At the r2SCAN+rVV10 level, SrFeGe (P4/nmm, #129) shows a net magnetic moment μ of 0.00 Bohr magnetons per atom.

According to r²SCAN, Rh6B2P (C2/m, #12) has an unscreened Drude plasma energy of 5.06 eV, an unscreened plasma energy (minimum over polarisation directions) of 4.65 eV, a lowest plasmon energy of 19.33 eV, a −ε1/ε2 at 633 nm of 0.32, a fraction of incident sunlight absorbed by an opaque specimen of 38 % and a daylight transmission at 10 nm thickness of 28 %.

According to r2SCAN+rVV10, AgI2Br4 (P1, #1) has a R(450 nm) of 27 %, a R(550 nm) of 27 %, a R(633 nm) of 30 % and a R(650 nm) of 32 %.

According to r²SCAN, NbVMn (Amm2, #38) has a B0 of 151 GPa.

At the r²SCAN level, EuAg4Sb2 (R-3m) shows an absorption cross section per particle volume (C_abs/V) for a small sphere immersed in water, 400 to 700 nm of 12 μm²/μm³ and an absorption cross section per particle volume (C_abs/V) for a small sphere immersed in water, 700 to 1350 nm of 3.8 μm²/μm³.

According to r²SCAN, Sc2ZnIn3 (Fmmm, #69) has a real dielectric function ε1(633 nm) of 0.46 and an imaginary part of the dielectric constant at a wavelength of 633 nm of 23.

According to r²SCAN, Sr(BrO3)2·H2O (C2/c, #15) has a 1s-projected electron count per H site in the occupied bands of 0.4, a band center ε_1s − E_VBM of occupied H states of -6.28 eV, a 4p-projected electron count per Br site in the occupied bands of 2.4, a band center ε_4p − E_VBM of occupied Br states of -5.81 eV, a 2p-projected electron count per O site in the occupied bands of 4.8 and a band center ε_2p − E_VBM of occupied O states of -2.15 eV.

According to r2SCAN+rVV10, Rb3Ho2TmTe6 (C2/m, #12) has an average volume per atom of 36.1 Å3/atom.

At the r2SCAN+rVV10 level, La6AsP3S2 (C2/m, #12) shows a mean La Bader volume of 22.5 Å^3, a mean As Bader volume of 34.2 Å^3, a mean P Bader volume of 32.1 Å^3 and a mean S Bader volume of 30.1 Å^3.

According to r²SCAN, Sc3Co2Zn9 (Immm, #71) has a density of states at the Fermi energy of 0.53 per eV per atom.

At the r2SCAN+SOC level, Na6ZnSn2 (C2/m) shows a spin-orbit-induced spin splitting in the valence band of 0.00 meV, an α (VB spin splitting) of 0.00 eV Å, a conduction band spin-splitting energy of 0.00 meV and a conduction-band spin-splitting coefficient α of 0.00 eV Å.

At the HSE06 level, TmCrCl6 (C2, #5) (remark: 4f levels left out) shows a calculated band gap Eg of 4.03 eV.

According to r²SCAN, InTiSe2 (P-6m2, #187) has a Ti local moment of 0.71 Bohr magnetons and a Se local moment of -0.04 Bohr magnetons.

According to r²SCAN, Eu3Ge5 (Cmcm, #63) has a formation energy per atom of -0.67 eV/atom.

At the r2SCAN+rVV10 level, ZnTe5 (Cmmm) shows an unscreened Drude plasma energy of 5.06 eV, an unscreened plasma energy (minimum over polarisation directions) of 3.09 eV, a lowest plasmon energy of 16.68 eV, a −ε1/ε2 at 633 nm of 1.3, a fraction of incident sunlight absorbed by an opaque specimen of 26 % and a daylight transmission at 10 nm thickness of 27 %.

At the r2SCAN+U level, Cu5Mg4Te3O18 (C2/c, #15) shows a 3d-projected electron count per Cu site in the occupied bands of 9.2, a band center ε_3d − E_VBM of occupied Cu states of -3.48 eV, a 5s-projected electron count per Te site in the occupied bands of 0.7, a band center ε_5s − E_VBM of occupied Te states of -10.08 eV, a 5p-projected electron count per Te site in the occupied bands of 1.2 and a band center ε_5p − E_VBM of occupied Te states of -6.05 eV.

According to r2SCAN+rVV10, C10H22Cl4Se2Sn (C2/c) has a mean Sn Bader volume of 13.8 Å^3, a mean C Bader volume of 9.1 Å^3, a mean H Bader volume of 6.5 Å^3, a mean Se Bader volume of 25.2 Å^3 and a mean Cl Bader volume of 31.8 Å^3.

At the r2SCAN+U level, RaY2NiO5 (Immm, #71) shows a separation of the two highest valence bands in the VBM spin channel of 0.29 eV.

According to r²SCAN, PtRhTe2 (Amm2, #38) has an average volume per atom of 22.9 Å3/atom.

At the r²SCAN level, BaLaCuO2(BO3) (P4bm, #100) shows a conduction-band density-of-states effective mass of 1.8 m_0, an effective density of states at the conduction band edge at 300 K of 6.2e+19 cm^-3, an energy offset of the next same-spin conduction band of 3.66 eV, a mh* of 0.62 m_0, a DOS effective mass m*_DOS (holes) of 2.3 m_0 and a valence-band effective DOS at 300 K of 9e+19 cm^-3.

At the r2SCAN+U level, Rb2Pu3ZrO12 (R-3, #148) shows a net magnetic moment μ of 0.33 Bohr magnetons per atom.

At the r2SCAN+rVV10 level, Au2SnBi (R3m, #160) shows an average volume per atom of 24.3 Å3/atom.

At the r2SCAN+U level, inverse spinel NFO (Imma, #74) shows a saturation magnetization of 0.32 T. In the lab, NiFe2O4 (spinel, Fd-3m) shows a saturation magnetisation of 0.341 T (300 K).

At the r2SCAN+rVV10 level, BaNiBi2 (Cmcm, #63) shows an average volume per atom of 28.4 Å3/atom.